Calculated properties

dissociation step *CCCHCCC → *CCHCC + *C2 on the (110) facet of IrAl terminated by both Al and Ir / RPBE//rev-vdW-DF2 (remark: not checked against measurements) / reaction energy (each species adsorbed separately): 0.25 eV